DFT results

Formula & Space group & Case & Method & Remark & Result & measured \\
\hline
lutetium orthotantalate & P-4m2, no. 115 & - & DFT (PBE) & doubtful & conduction-band effective mass 0.68 m₀ & - \\
LaB6 & Pm-3m & - & DFT (PBEsol) & without LO-TO splitting & highest-frequency Γ mode without LO–TO splitting 1286 cm-1 & highest zone-centre phonon = 1262 cm⁻¹ (single crystal, A1g mode, highest of the Raman-active modes, Raman scattering) \\
Rb2PdAgF6 & Fm-3m, no. 225 & - & vdW-DF-cx & - & mean density of states in a window of roughly ±0.2 eV centred on E_F 0.382 states/eV per atom & - \\
ruthenium diselenide & Pnnm, no. 58 & uniaxial [010] strain of -2.4%, laterally clamped & PBE0 & - & calculated smallest direct gap 2.650 eV & - \\
antifluorite dimagnesium plumbide & - & lattice fixed to that of Mg2Sn & AM05 & doubtful & mean density of states in a window of roughly ±0.2 eV centred on E_F 0.069 states/eV per atom & - \\
aluminum orthoarsenate & I-4, no. 82 & (001) in-plane biaxial strain of +0.8% & HSE06@PBE & - & calculated smallest direct gap 6.362 eV & - \\
RbSbF6 & R-3 & +2.4% biaxial strain in the (10-10) plane, other dimensions held & DFT (PBEsol) & - & mean nearest-neighbour distance 2.039 angstrom; smallest first-neighbour distance of antimony 1.910 angstrom; longest center-to-vertex distance in the Sb coordination polyhedron 1.911 angstrom & - \\
MgW & Cmmm, no. 65 & (001) in-plane biaxial strain of +0.75% & DFT (PBEsol) & - & mean density of states in a window of roughly ±0.2 eV centred on E_F 0.552 states/eV per atom; avg. Fermi velocity v_F 4.993 10⁵ m/s; E(ε) − E(0) 2.157 meV/atom; ⟨σ_∥⟩ (tension positive) 2.953 GPa & - \\
ScInN2 & R-3m, no. 166 & - & DFT (PBE) & - & C33 332.1 GPa; C44 76.47 GPa; ν_VRH 0.258; polycrystalline longitudinal elastic wave velocity v_l 6.978 km s⁻¹; transverse sound velocity v_t of the polycrystalline aggregate 3.983 km s⁻¹; Debye temperature (elastic) 569.8 K & - \\
ZrTiV4Si12 & P2 & - & DFT (PBEsol) & - & mean density of states in a window of roughly ±0.4 eV centred on E_F 0.363 states/eV per atom & - \\
Sr3MgPtO6 & R-3c & -0.8% uniaxial strain along [1-100] & DFT (PBE) & doubtful & directionally averaged hole effective mass (harmonic mean) 1.828 m₀ & - \\
hafnium(IV) chloride & P2/c, no. 13 & +1% strain applied along the [001] axis & PBE+D3(BJ) & - & longest center-to-vertex distance in the Cl coordination polyhedron 2.645 angstrom; average lateral strain -0.268 % & - \\
AuCo2Sn & P-6m2, no. 187 & spin polarisation off & DFT (PBE) & doubtful: it includes the strain energy of another functional's geometry & relative energy (reference: run with ferromagnetic initial moments) 154.8 meV per Co atom & - \\
FeCo2Ni & P-6m2, no. 187 & - & EAM (force field) & - & C44 50.94 GPa; ν_VRH 0.347; polycrystalline longitudinal elastic wave velocity v_l 5.281 km s⁻¹; transverse sound velocity v_t of the polycrystalline aggregate 2.558 km s⁻¹; Debye temperature (elastic) 383.2 K & - \\
MgCdAlGa3O8 & R3m, no. 160 & - & MACE-MPA-0 (machine-learned potential) & - & enthalpy of formation -2.23 eV per atom & - \\
Ba2TiRuO6 & P4/mmm, no. 123 & - & DFT (PBE) & - & ρ 6.581 g/cc; mean nearest-neighbour distance 2.172 angstrom; lattice constant a 4.019 angstrom; c 8.118 angstrom; mean distance between the barium site and the 12 closest atoms 2.851 angstrom & - \\